Formula  Space group  Case  Theory  Result
V3AuCu  I4mm  -  r²SCAN  resistivity from phonons at 300 K (in the basal plane) 45.32 μΩ cm; resistivity from phonons at 300 K (along c) 72.89 μΩ cm; electron-phonon coupling constant λ 0.624; electrons' mean free path at 300 K 2.467 nm
In2PSb  Pmn21  -  PBEsol  lowest optical phonon at the zone centre (negative if imaginary) 24.52 cm⁻¹; mean lattice thermal conductivity at 300 K 8.299 W/(m K); mean lattice thermal conductivity at 300 K with a single isotope of each element 8.323 W/(m K)
BaSrSbF  P4/nmm  on the lattice of BaSrBiF  HSE06  computed band gap 1.46 eV
WMoAgAl9  P312  -  MACE-MPA-0 (machine-learned potential)  volume 15.3 Å³/atom